Calculated properties

Within r2SCAN, TaVMn (Cmcm) is found to have a formation energy from the elements of -0.09 eV/atom.
Within r2SCAN+U, MoSi2O6 (C2/c) is found to have a formation energy from the elements of -2.68 eV/atom.